PET-MAD-S 1.6 (machine-learned potential) gives a neutral Si vacancy in Mo2SiGe3 in Cm (36-atom cell, from the pure elements) a defect formation enthalpy ΔHf of 1.57 eV.
WC gives neutral antisite hafnium on the titanium sublattice (Hf(Ti)) in HfTiCr₄ in F4̄3m (24-atom cell, from the pure elements) (remark: doubtful: it includes the strain energy of another functional's geometry) a defect formation enthalpy ΔHf of -0.01 eV.